Computed values

r2SCAN meta-GGA gives a (10-10) slab of diiron silicide in P-62m (t_film = 16.7 Å) a total magnetic moment per atom of 1.48 μB/atom.